Calculated properties

Q: What does DFT (r2SCAN) give for Na3Co3Ge4O14 in Cm (temperature: 300)?
A: The κ$_{ph}$ ∥ c (300 K, BTE, r2SCAN) is 2.32 W/mK.

Q: What does DFT (r2SCAN) give for the (001) surface of NaC6 in Immm?
A: The electron work function is 2.73 eV.